Computed values

* Te2MoO9 in Cmmm: MS2 (remark: doubtful: it includes the strain energy of another functional's geometry) formation energy -1.30 eV/atom
* BaHfZn₂ in P4/mmm, no. 123: LDA (remark: doubtful: it includes the strain energy of another functional's geometry) formation energy -0.06 eV/atom
* HfGeSiN4 in Cm: optB88-vdW formation energy -0.87 eV/atom
* BrClInTl in P4mm, no. 99: MACE-MPA-0 (machine-learned potential) formation energy -0.93 eV/atom
* O₆Pb₂SnTi in Pmm2, no. 25: r2SCAN (remark: doubtful: it includes the strain energy of another functional's geometry) formation energy -2.08 eV/atom
* Pb₂Pr₂Sn in P4/mbm, no. 127: PET-OMat-S (machine-learned potential) formation energy -0.52 eV/atom
* GaInSe₂ in P-6m2, no. 187: LDA formation energy -0.50 eV/atom
* O₆PbSnSr₂ in P4/mmm, no. 123: SevenNet-l3i5 (machine-learned potential) formation energy -1.88 eV/atom
* VPtSe2Te2 in P2/m: MACE-MPA-0 (machine-learned potential) (remark: doubtful: it includes the strain energy of another functional's geometry) formation energy -0.38 eV/atom
* GeP₄Si₂ in P2₁/m, no. 11: RPBE (remark: doubtful: it includes the strain energy of another functional's geometry) formation energy 0.16 eV/atom
* Se₄SnV in P-3m1, no. 164: PBE+D3(BJ) formation energy -0.44 eV/atom
* Al₃AsGa₂P₄ in R3m, no. 160: PBE+D3(BJ) (remark: doubtful: it includes the strain energy of another functional's geometry) formation energy -0.48 eV/atom
* BaO₆SrZr₂ in Fm-3m, no. 225: PBEsol formation energy -3.38 eV/atom
* Co₄Fe₅Ni in P4/mmm, no. 123: LDA formation energy 0.05 eV/atom
* Al₂LiNaS₄ in C222₁, no. 20: PBEsol formation energy -1.22 eV/atom
* O₈Si₃Sn in C2, no. 5: WC (remark: doubtful: it includes the strain energy of another functional's geometry) formation energy -2.45 eV/atom
* Fe₂Li₅Mn₅O₁₂ in C2, no. 5: PBE+U formation energy -2.04 eV/atom
* Li2ScInO4 in I-4m2: SevenNet-l3i5 (machine-learned potential) formation energy -2.34 eV/atom
* AgAlO₂ in R-3m, no. 166: PBEsol formation energy -1.93 eV/atom
* AsBInSb in Pmm2, no. 25: LDA (remark: doubtful: it includes the strain energy of another functional's geometry) formation energy 0.31 eV/atom
* Nb₂S₃Se in P-6m2, no. 187: LDA (remark: doubtful: it includes the strain energy of another functional's geometry) formation energy -1.15 eV/atom
* LiNbS3 in R3c: PBE formation energy -0.93 eV/atom
* BSi₂Ti₆ in P-62m, no. 189: PBE formation energy -0.66 eV/atom
* AsGa₅N₄ in I-4m2, no. 119: PET-MAD-S 1.6 (machine-learned potential) formation energy -0.45 eV/atom
* Te₈WZr₃ in Imm2, no. 44: optB88-vdW formation energy -0.58 eV/atom
* InSbO2Te2 in Cmmm: PBE formation energy -0.61 eV/atom
* AuIn3 in P63/mmc: SevenNet-l3i5 (machine-learned potential) (remark: doubtful: it includes the strain energy of another functional's geometry) formation energy -0.02 eV/atom
* La2NAs in P3m1: PBEsol formation energy -1.03 eV/atom
* MgO₄Sn₂Zn in I4mm, no. 107: PBEsol (remark: doubtful: it includes the strain energy of another functional's geometry) formation energy -1.46 eV/atom
* Hf₃S₈Sn, nanosheet: WC (remark: doubtful: it includes the strain energy of another functional's geometry) formation energy -1.26 eV/atom
* O₄SiTi in Fmmm, no. 69: SevenNet-0 (machine-learned potential) formation energy -2.93 eV/atom
* Ga₄PSb₃ in Amm2, no. 38: LDA (remark: doubtful: it includes the strain energy of another functional's geometry) formation energy -0.14 eV/atom